DFT results

Formula & Symmetry & Functional & Result \\
\hline
Na2Ni2ZrS4 & P-1 & r²SCAN & electron effective mass along a direction 3° from [100] 0.33 m0; electron effective mass at 11° from the normal to the ab plane 0.51 m0; effective electron mass at 11° to the b* axis 2.6 m0 \\
La2Co4Ge3Sb & P4mm & r²SCAN & electric field gradient V_zz at Sb 16.0 ×10²¹ V/m²; quadrupole asymmetry parameter for antimony 0.06; unsigned quadrupole coupling constant (QCC) of Sb 211 MHz; Sb NQR frequency ν_NQR (highest line) 63.2 MHz \\
NaAgMoCl6 & P-31c & r²SCAN+U & in-plane (ab) electron effective mass 4.0 m0; electron m* (∥ c) 3.3 m0 \\
RbCu2TaTe4 & Ama2 & r²SCAN+rVV10 & electron m* (∥ c) 1.3 m0; electron effective mass along a 2.0 m0; electron effective mass m_e* along the b direction 4.6 m0 \\
Cs2MgMnF6 & R3m & r²SCAN+U & energy above the ground-state hull 0.0 meV per atom; density 4.59 g cm⁻³ \\
BaRhP & Cmce & r²SCAN & Ba 5d projected DOS at the Fermi level (states/eV per Ba atom) 0.64; Rh 4d projected DOS at the Fermi level (states/eV per Rh atom) 0.97; P 3p projected DOS at the Fermi level (states/eV per P atom) 0.61 \\
Ti2PdPtCu2In2 & P-4m2 & r²SCAN & electric field gradient V_zz at Ti -0.87 ×10²¹ V/m²; quadrupole asymmetry parameter for titanium 0.82; unsigned quadrupole coupling constant (QCC) of Ti 5.22 MHz; Ti NQR frequency ν_NQR (highest line) 1.04 MHz; electric field gradient V_zz at Pd 0.19 ×10²¹ V/m²; quadrupole asymmetry parameter for palladium 0.00 \\
Ti8Ta2Nb & C2/m & r²SCAN & electric field gradient V_zz at Ta 7.59 ×10²¹ V/m²; quadrupole asymmetry parameter for tantalum 0.39; unsigned quadrupole coupling constant (QCC) of Ta 582 MHz; Ta NQR frequency ν_NQR (highest line) 123 MHz; electric field gradient V_zz at Nb -6.96 ×10²¹ V/m²; quadrupole asymmetry parameter for niobium 0.93 \\
tugtupite (Na4BeAlSi4O12Cl) & - & r²SCAN & basal-plane hole effective mass 21 m0; hole effective mass along the c axis 21 m0 \\
Sc2ZrCu4Si4 & Immm & r²SCAN & absorption cross section per unit volume of a small sphere in water from 400 to 700 nm 12 μm²/μm³; absorption cross section per unit volume of a small sphere in water from 700 to 1350 nm 5.5 μm²/μm³ \\
ThCr2B6 & Immm & r²SCAN & shear modulus 223 GPa; elastic modulus 517 GPa; Poisson coefficient 0.16; density 7.84 g cm⁻³; incompressibility K 254 GPa; universal anisotropy index A^U 0.09 \\
Mg5Ni6Sn & Cmmm & r²SCAN & mean atomic volume 14.0 Å^3/atom \\
Rb3VO3Se & P21/m & r²SCAN & calculated minimum direct energy gap 3.16 eV \\
BaLa2Se4 & I-42d & r²SCAN+rVV10 & occupation n_5p per Ba atom 6.0; centre of gravity of the occupied Ba 5p states with respect to the top of the valence band -12.05 eV; occupation n_5d per La atom 1.8; occupation n_4f per La atom 0.2; centre of gravity of the occupied La 4f states with respect to the top of the valence band -1.17 eV; occupation n_4p per Se atom 4.9 \\
Fr6Po2O & P-3m1 & r²SCAN+rVV10 & average Bader volume per Fr atom 43.6 Å^3; average Bader volume per Po atom 64.9 Å^3; average Bader volume per O atom 18.8 Å^3 \\
La3RhSi2 & Pnma & r²SCAN & mean atomic volume 26.1 Å^3/atom \\
Cr2SbTe6 & P-31m & r²SCAN+rVV10 & nearest-neighbour Cr–Te distance 2.74 Å; nearest-neighbour Sb–Te distance 3.00 Å \\
Ba2GeTe5 & Cm & r²SCAN+rVV10 & average partial charge on barium by Bader partitioning 1.44 e; average partial charge on germanium by Bader partitioning 0.31 e; average partial charge on tellurium by Bader partitioning -0.64 e \\
Sc3RhGa3Sn2 & P-62m & r²SCAN & interband ε_2 at 0.5 eV 18; interband ε_2 at 0.75 eV 12; interband ε_2 at 1 eV 18; interband ε_2 at 1.25 eV 19; interband ε_2 at 1.5 eV 23; interband ε_2 at 2 eV 21 \\
FrUI6 & C2 & r²SCAN+U & net magnetic moment μ 0.00 μB/atom \\
BiRuO5 & P1 & r²SCAN+rVV10 & Pugh's ratio B/G 2.06; speed of sound (longitudinal) 2.79 km/s; transverse elastic wave velocity v_t 1.52 km/s; mean sound speed 1.69 km/s; Debye temperature 201 K; minimum lattice thermal conductivity 0.52 W m⁻¹ K⁻¹ \\
Ag2Sc2US6 & C2/m & r²SCAN & average Bader volume per Ag atom 21.2 Å^3; average Bader volume per Sc atom 10.2 Å^3; average Bader volume per U atom 18.9 Å^3; average Bader volume per S atom 28.4 Å^3 \\
TlV2Cl8 & C2/m & r²SCAN+U+rVV10 & magnetic moment on the vanadium atom 1.34 Bohr magnetons \\
Li4PbO4 & Cmcm & r²SCAN & Pugh's ratio B/G 1.79; speed of sound (longitudinal) 5.02 km/s; transverse elastic wave velocity v_t 2.84 km/s; mean sound speed 3.16 km/s; Debye temperature 425 K; minimum lattice thermal conductivity 1.2 W m⁻¹ K⁻¹ \\